{"compound": "corundum (Al₂O₃)", "system": "(F_O–Zr_Al) defect complex, charge -1, spin 1/2, about C1 symmetry, nucleus: Zr with 5 O at 2.06 to 2.37 Å and 1 F at 2.11 Å, part of the defect and with the most spin", "method": "PBEsol on HSE06 geometries", "remark": "not checked against measurements", "⁹¹Zr quadrupole coupling constant C_Q [MHz]": -27.0}
{"compound": "4H-SiC (11-20), clean", "system": "surface Si atom (bonded to 3 C, and to N of the adsorbate; level with the adsorbate-free surface's top heavy atom; one of 3 alike) beside intact adsorbed Hf(NMe2)4, coverage 0.93 per nm²", "method": "PBEsol ΔSCF on r²SCAN+rVV10 geometries", "remark": "its lab check passed, but had no case like this; partly dissociated, with a bond stretched by over 18%", "E_B(Si 2p3/2) (adsorbate-free surface E_vac = 0, calibrated to one experimental line) [eV]": 105.68, "binding energy offset of the silicon 2p3/2 photoemission peak from the substrate's own peak [eV]": 0.11}
{"compound": "anatase TiO2", "space_group": "I41/amd", "system": "N on O's site, net spin 1 μB at charge +2 and 0 μB at charge +1, in a metastable form at charge +2", "method": "DD-r²SCAN + one-dimensional multiphonon theory with HSE06 coupling", "remark": "one charge is never the lowest (negative U); other routes probably dominate; such values missed their lab check badly, and real capture can be far faster", "direct multiphonon-emission cross section for conduction-band electron capture at 300 K, q = +2 [cm²]": 9.6e-17}
{"compound": "hydroxylated wurtzite ZnO(0001), with 5.6 bridging OH per nm²", "system": "surface O atom (bonded to H and 2 Zn; accepting an H bond from O; 0.3 Å above the adsorbate-free surface's top heavy atom) beside intact adsorbed SiH2Cl2, coverage 0.92 per nm²", "method": "r²SCAN on r²SCAN+rVV10 geometries", "remark": "the slab has an unscreened polarization field; at best metastable, as a reacted form is lower; a bond of the surface opens", "ground-state partial charge on O from Bader analysis [e]": -1.27, "Bader charge of O with the core hole (hole charge included) [e]": -0.79}
{"compound": "F_i in a-InGaZnO₄ (quench rate 270 K/ps)", "system": "charge -1, as a fluoride ion, with F bonded to Ga at 1.97 Å, In at 2.18 Å", "method": "r2SCAN", "remark": "a learned potential made the glass", "highest harmonic frequency from a partial Hessian of the defect atoms only [cm-1]": 423, "Bader charge of that F [e]": -0.81}
{"compound": "Si(100) slab with I surface coverage of 5.1 atoms per square nanometre, built from the bare p(2×2) surface with buckled dimers", "system": "1.18 nm² cell", "method": "RPBE//r²SCAN+rVV10", "remark": "r2SCAN+rVV10 missed its lab check on level shifts", "change in vacuum level on surface modification, aligned to the potential in the slab interior [eV]": 0.12}
{"compound": "(OH + H)/GaAs(110) at full coverage (one OH atop each surface Ga, one H atop each surface As)", "system": "band of the O-H stretch of OH bonded to Ga (4 modes per cell) at the reacting site before the step O-H* + SiMe3(NMe2) → O-SiMe3* + HNMe2, 1.4 nm² cell", "method": "r²SCAN+rVV10", "remark": "not checked against measurements", "IR intensity per cell with the field normal to the surface [km/mol]": 40}
{"compound": "V_O carrying 2 extra H atoms near the SiO₂ interface with the polar faces of GaN", "system": "1.4 Å into the amorphous SiO2 from interface 2, the N face, (000-1), of GaN against SiO2", "method": "r2SCAN", "remark": "one site in one model; this method missed its lab check", "Si–H interatomic distance, q = +2 [Å]": 1.475, "harmonic Si-H stretch frequency at charge +2 [cm-1]": 2264, "fundamental Si-H stretch frequency (anharmonic), charge state +2 [cm-1]": 2199, "harmonic Si–D stretching frequency, charge state +2 [cm-1]": 1629, "anharmonically corrected Si-D stretch wavenumber for charge state +2 [cm-1]": 1595}
{"compound": "fluorinated monoclinic HfO₂(-111) with a surface F density of 18.3 × 10¹⁴ cm⁻²", "system": "surface Hf atom (bonded to 5 F and 3 O, and to N of the adsorbate; 1.6 Å below the adsorbate-free surface's top heavy atom) beside intact adsorbed N2H4, coverage 0.76 per nm²", "method": "PBEsol ΔSCF on r²SCAN+rVV10 geometries", "remark": "its lab check passed, but had no case like this; the surface is metastable, as it has a lower form; its calibration, in a metal, may not carry over; a bond of the surface opens; less sure for a transition metal in a compound", "E_B(Hf 4f7/2) (adsorbate-free surface E_vac = 0, calibrated to one experimental line) [eV]": 24.26}
{"compound": "β-Ga2O3", "space_group": "C2/m", "system": "Ag on Ga's site, charge +2, on the Ga site with 6 O at 1.94 to 2.07 Å, atom: Ga with 4 O at 1.83 to 1.89 Å, 3.4 Å from the defect", "method": "PBEsol ΔSCF on r²SCAN geometries", "remark": "such values missed their lab check, which had only other elements; less sure, as charge may have moved towards the hole", "Ga 2p BE shift referenced to the same crystallographic site in the pristine host [eV]": 0.62, "Ga 2p XPS chemical shift vs. the mean of all gallium sites in the defect-free crystal [eV]": 0.69}
{"compound": "cleavage of hydrogen from surface-bound Mo(OH)Cl₄, with MoOCl₄ and H both staying adsorbed, on Mo₅Si₃(110) terminated by silicon", "method": "r²SCAN+rVV10//rev-vdW-DF2", "remark": "this method puts whole depositions too far uphill", "energy of reaction with all species adsorbed separately [eV]": -0.09}
{"compound": "gas-phase silylation Ir(acac)3 + SiH4 → Ir(SiH3)(acac)2 + Hacac", "system": "Hacac: acetylacetone (enol), acac: acetylacetonate", "method": "PW6B95-D3(BJ)//ωB97X-D3(BJ)", "remark": "not checked against measurements", "molar reaction enthalpy Δ_rH at T = 298 K [kJ/mol]": 1.4}